First-principles data

| Formula | Symmetry | Method | Elastic constant (C11) [GPa] | Elastic constant (C12) [GPa] | Elastic constant (C13) [GPa] | Elastic constant (C22) [GPa] | Elastic constant (C23) [GPa] | Elastic constant (C33) [GPa] |
|---|---|---|---|---|---|---|---|---|
| monoclinic Pt4Rh2V | C2/m, monoclinic | r²SCAN | 397 | 213 | 162 | 360 | 209 | 393 |